Simulation summary

Task: estimate the r²SCAN+rVV10 with HSE06 band edges result for substitutional Te on the Sb site in orthorhombic SbAsSe$_3$ (Pnma, no. 62).
Answer: E$_{ZPL}$ (hole capture, initial charge -1) 0.47 eV, lattice relaxation energy for hole capture by the -1 charge state 0.20 eV, average phonon energy ⟨ħω⟩ for hole trapping at a defect of charge -1 15 meV, lower bound to the Huang-Rhys S factor for hole capture at a centre in charge state -1 13.6, classical barrier for nonradiative hole capture in charge state -1 0.09 eV and luminescence band maximum for radiative capture of a hole by the defect with charge -1 0.27 eV